DFT results

Calculations on ZrNb3S6 (P6322) with r2SCAN yield an energy of formation of -1.5 eV per atom.

Calculations on AcCI (C2/m) with r2SCAN+rVV10 yield an energy of formation of -1.0 eV per atom.

Calculations on Cs2AgHg2Br8 (C2/m) with r2SCAN+rVV10 yield an energy of formation of -1.0 eV per atom.

With r2SCAN+rVV10, we obtain for Na$_{3}$Ag$_{2}$Cl$_{6}$ (R-3m) an energy of formation of -1.4 eV per atom.